{"formula": "TaIr5Ga4", "sg": "P4/mmm", "xc": "DFT-r2SCAN", "⟨V_Bader⟩(Ta) [Å3]": 13.0, "⟨V_Bader⟩(Ir) [Å3]": 18.1, "⟨V_Bader⟩(Ga) [Å3]": 9.7}
{"formula": "LaTiGe", "sg": "I4/mmm", "xc": "DFT-r2SCAN", "⟨V_Bader⟩(La) [Å3]": 26.1, "⟨V_Bader⟩(Ti) [Å3]": 15.7, "⟨V_Bader⟩(Ge) [Å3]": 30.1}
{"formula": "Ca2InSn", "sg": "P4/mmm", "xc": "DFT-r2SCAN", "⟨V_Bader⟩(Ca) [Å3]": 15.4, "⟨V_Bader⟩(In) [Å3]": 37.7, "⟨V_Bader⟩(Sn) [Å3]": 42.4}
{"formula": "La2MgRh3P4", "sg": "P-4m2", "xc": "DFT-r2SCAN", "⟨V_Bader⟩(La) [Å3]": 20.4, "⟨V_Bader⟩(Mg) [Å3]": 5.6, "⟨V_Bader⟩(Rh) [Å3]": 18.2, "⟨V_Bader⟩(P) [Å3]": 19.0}
{"formula": "SrWN3", "sg": "P1", "xc": "DFT-r2SCAN", "⟨V_Bader⟩(Sr) [Å3]": 16.8, "⟨V_Bader⟩(W) [Å3]": 11.5, "⟨V_Bader⟩(N) [Å3]": 14.5}
{"formula": "Cu3Co3S8", "sg": "R-3m", "xc": "DFT-r2SCAN", "⟨V_Bader⟩(Cu) [Å3]": 12.1, "⟨V_Bader⟩(Co) [Å3]": 9.0, "⟨V_Bader⟩(S) [Å3]": 18.9}
{"formula": "Ba3Rh7Zn2", "sg": "R-3m", "xc": "DFT-r2SCAN", "⟨V_Bader⟩(Ba) [Å3]": 22.0, "⟨V_Bader⟩(Rh) [Å3]": 19.4, "⟨V_Bader⟩(Zn) [Å3]": 13.2}
{"formula": "Tb4PtGa12", "sg": "Im-3m", "xc": "DFT-r2SCAN", "⟨V_Bader⟩(Tb) [Å3]": 17.1, "⟨V_Bader⟩(Pt) [Å3]": 24.0, "⟨V_Bader⟩(Ga) [Å3]": 18.5}
{"formula": "Y2Pd5Ge2", "sg": "P4/mmm", "xc": "DFT-r2SCAN", "⟨V_Bader⟩(Y) [Å3]": 14.6, "⟨V_Bader⟩(Pd) [Å3]": 19.1, "⟨V_Bader⟩(Ge) [Å3]": 17.4}
{"formula": "Zr2Pd3Cu4", "sg": "C2/m", "xc": "DFT-r2SCAN", "⟨V_Bader⟩(Zr) [Å3]": 12.8, "⟨V_Bader⟩(Pd) [Å3]": 17.8, "⟨V_Bader⟩(Cu) [Å3]": 13.6}
{"formula": "Sr4AgAuN2", "sg": "Amm2", "xc": "DFT-r2SCAN", "⟨V_Bader⟩(Sr) [Å3]": 19.9, "⟨V_Bader⟩(Ag) [Å3]": 32.8, "⟨V_Bader⟩(Au) [Å3]": 35.6, "⟨V_Bader⟩(N) [Å3]": 21.3}
{"formula": "NaLiTlCl3", "sg": "P21/m", "xc": "r2SCAN+rVV10", "⟨V_Bader⟩(Na) [Å3]": 9.0, "⟨V_Bader⟩(Li) [Å3]": 3.5, "⟨V_Bader⟩(Tl) [Å3]": 31.3, "⟨V_Bader⟩(Cl) [Å3]": 33.9}
{"formula": "Tl3ScPu3S8", "sg": "R-3m", "xc": "r2SCAN+rVV10", "⟨V_Bader⟩(Tl) [Å3]": 30.8, "⟨V_Bader⟩(Sc) [Å3]": 10.4, "⟨V_Bader⟩(Pu) [Å3]": 19.8, "⟨V_Bader⟩(S) [Å3]": 29.6}
{"formula": "Zr2TiNi3PdAs4", "sg": "Pm", "xc": "DFT-r2SCAN", "⟨V_Bader⟩(Zr) [Å3]": 13.7, "⟨V_Bader⟩(Ti) [Å3]": 10.5, "⟨V_Bader⟩(Ni) [Å3]": 13.1, "⟨V_Bader⟩(Pd) [Å3]": 18.8, "⟨V_Bader⟩(As) [Å3]": 20.9}
{"formula": "KCe2Br6", "sg": "C2/m", "xc": "r2SCAN+U", "⟨V_Bader⟩(K) [Å3]": 23.5, "⟨V_Bader⟩(Ce) [Å3]": 23.2, "⟨V_Bader⟩(Br) [Å3]": 46.4}
{"formula": "NaLaFeWO6", "sg": "P2_1", "xc": "r2SCAN+U", "⟨V_Bader⟩(Na) [Å3]": 8.5, "⟨V_Bader⟩(La) [Å3]": 17.2, "⟨V_Bader⟩(Fe) [Å3]": 9.3, "⟨V_Bader⟩(W) [Å3]": 8.6, "⟨V_Bader⟩(O) [Å3]": 13.2}